We ran HSE03 on a sheet of InGaSSe (+2% uniaxial strain along a shortest lattice vector, other dimensions held) and found that its computed electronic band gap is 1.95 eV.

When PbCdSSe in P4/mmm is calculated with RPBE, the computed electronic band gap is 0.00 eV.

Experiment gives BaTiO3 (P4mm) a band gap of 3.3 eV (perovskite, approximate). We ran GW (G₀W₀@PBE) on tetragonal barium titanium oxide in P4mm, No. 99 and found that its computed electronic band gap is 3.35 eV.

We ran revPBE on Pb2TiSnO6 in Pmm2, No. 25 (-1.5% biaxial strain in the (100) plane) and found that its computed electronic band gap is 1.88 eV.

We ran HSE06@PBE on In3Al3P5As in Pmm2 and found that its computed electronic band gap is 1.92 eV.

We ran GGA-PBEsol on wurtzite SnC in P63mc (+1.5% biaxial strain in the (0001) plane) and found that its computed electronic band gap is 0.89 eV.

We ran r²SCAN on Rh2CoPtAl4 in Cmmm, No. 65 and found that its computed electronic band gap is 0.00 eV.

We ran LDA on MgSc7 in P-6m2, No. 187 (-2.4% biaxial strain in the (0001) plane) and found that its computed electronic band gap is 0.00 eV.

We ran GGA-PBEsol on gadolinium scandium oxide in Pnma, No. 62 (+1.6% uniaxial strain along [010], other dimensions held) and found that its computed electronic band gap is 3.25 eV.

When CSi2O6 in C222, No. 21 is calculated with LDA+U, the computed electronic band gap is 5.94 eV.

We ran GGA-PBE on ScInN2 in P4/mmm (-1% uniaxial strain along [110]) and found that its computed electronic band gap is 0.66 eV.

When brownmillerite Sr2In2O5 in Ima2 is calculated with HSE06, the computed electronic band gap is 2.30 eV.

When In3AlN4 in P3m1, No. 156 is calculated with MS2, the computed electronic band gap is 0.27 eV.

When Li6S2HI in C2, No. 5 is calculated with HSEsol, the computed electronic band gap is 3.94 eV.

We ran HSE06@PBE on MgY2O4 in I4/mmm, No. 139 (at 8 GPa) and found that its computed electronic band gap is 4.79 eV.

When a sheet of Mo4Se7S is calculated with r²SCAN, the computed electronic band gap is 1.54 eV.

When anti-Ruddlesden–Popper Ba4As2O is calculated with HSE06, the computed electronic band gap is 1.21 eV.

When TiMoC2 in R-3m, No. 166 is calculated with r2SCAN+rVV10, the computed electronic band gap is 0.00 eV.

When Al0.5In0.5N (alloy, wurtzite, P63mc) is measured, the optical gap is 2.56 eV (film, sputtered on sapphire, degenerate n-type 10^20-10^21 cm-3, Burstein-Moss shifted). When InAlN2 in P3m1 (at 15 GPa) is calculated with HSE06@PBE, the computed electronic band gap is 2.32 eV.

We ran HSE06 on MgZnSn2O6 in R3, No. 146 and found that its computed electronic band gap is 3.89 eV.

When Ga7AlP3As5 in Cm, No. 8 is calculated with HSE06@PBE, the computed electronic band gap is 1.50 eV.

Measurements on unstrained Si3N4 (amorphous) find a band gap of 5.0 eV (approximate value). When willemite-II Si3N4 in I-43d (-1.2% biaxial strain in the (111) plane) is calculated with PBE0@PBE, the computed electronic band gap is 6.22 eV.

When indium trichloride in P-3m1, No. 164 (at 12 GPa) is calculated with HSE06@PBE, the computed electronic band gap is 1.66 eV.

We ran HSE06 on a sheet of VPtS2Se2 and found that its computed electronic band gap is 0.00 eV.